Computed values

Y3Au4Al7 [C2/m] by r²SCAN -> formation energy per atom -0.75 eV per atom
In2Se [No. 194] by HSE06 -> computed bandgap energy 0.00 eV